DFT results

low-cristobalite SiO2 (101) facet terminated by single silanols at 4.9/nm², C atom (in C3H9ClSbSiTe; bonded to 3 H and Si; one of 3 alike) of the adsorbed product of the step O-SbCl2* + Te(SiMe3)2 → O-SbCl(Te(SiMe3))* + SiMe3Cl (earlier: SbCl3 binds at O-H and loses Cl as HCl), 0.61 nm⁻² coverage by r2SCAN ΔSCF on r2SCAN+rVV10 geometries (remark: its lab check passed, but had no case like this; the product may have lower forms; less sure, as electrons probably drifted into a level that the hole pulls down) → binding energy E_b of the carbon 1s level with respect to the vacuum level of the surface without adsorbates (calibrated to one measured line) 289.43 eV